DFT results

## h-BN, +1.5% isotropic strain within the (0001) plane
LDA results
remark: doubtful
hole mass (harmonic mean over directions): 0.911 m_e

## SnSi2O6 (space group C222, no. 21)
GGA-PBEsol results
remark: doubtful
hole mass (harmonic mean over directions): 2.030 m_e

## LiBiZr2O6 (space group P4/mmm, no. 123)
GGA-PBEsol results
remark: doubtful: it includes the strain energy of another functional's geometry
formation energy: -2.6 eV/atom

## Sc4Mn7Al (space group P-3m1), -2% uniaxial strain along [11-20]
LDA results
density of states within about 0.4 eV of the Fermi level: 1.124 states/eV per atom